Simulation summary

| formula | case | theory | remark | result |
|---|---|---|---|---|
| TiN(111) with a mixed O/OH termination (O:OH = 2:1) filling all sites of the next N layer | surface Ti atom (bonded to 3 O and H, and to Cl of the adsorbate; 0.6 Å above the adsorbate-free surface's top heavy atom) beside intact adsorbed TaCl5, at a coverage of 1.08/nm² | PBEsol ΔSCF on r2SCAN+rVV10 geometries | its lab check passed, but had no case like this; an idealized termination; its calibration, in a metal, may not carry over; a bond of the surface opens | EB(Ti 2p3/2) (EF = 0, calibrated to one experimental line) 455.75 eV |
| bare C54-phase TiSi₂(001) | surface Ti atom (bonded to 7 Si, and to S of the adsorbate; 0.1 Å below the adsorbate-free surface's top heavy atom) beside adsorbed atomic S, at a coverage of 0.64/nm² | PBEsol ΔSCF on r2SCAN+rVV10 geometries | its lab check passed, but had no case like this; the thin slab distorts; the surface is metastable, as it has a lower form; its calibration, in a metal, may not carry over | EB(Ti 2p3/2) (EF = 0, calibrated to one experimental line) 453.84 eV |
| chlorinated rutile TiO2(110), with 2.6 terminal Cl and 2.6 bridging Cl per nm² | surface Ti atom (bonded to 5 O, and to O of the adsorbate; 2.5 Å below the adsorbate-free surface's top heavy atom) beside intact adsorbed HCOOH, coverage 0.87 per nm² | HSE06 ΔSCF on r2SCAN+rVV10 geometries | its lab check passed, but had no case like this; its calibration, in a metal, may not carry over; less sure, as electrons probably drifted into a level that the hole pulls down; less sure for a transition metal in a compound | Ti 2p3/2 BE (vs. E_vac of the adsorbate-free surface, one-point calibration to experiment) 464.91 eV |
| bare Ti(0001) surface | surface Ti atom (bonded to H and 9 Ti; level with the adsorbate-free surface's top heavy atom; one of 2 alike) beside the adsorbed product of the step NH3 → NH2* + H* (NH3 dissociates at a bond to H), at a coverage of 0.84/nm² | r2SCAN ΔSCF on r2SCAN+rVV10 geometries | its lab check passed, but had no case like this; the product may have lower forms | EB(Ti 2p3/2) (EF = 0, calibrated to one experimental line) 453.72 eV; Ti 2p3/2 BE shift from the substrate signal -0.01 eV; initial-state term of ΔEB(Ti 2p3/2) relative to the substrate line 0.14 eV; final-state contribution to the Ti 2p3/2 core-level shift relative to the substrate peak -0.15 eV |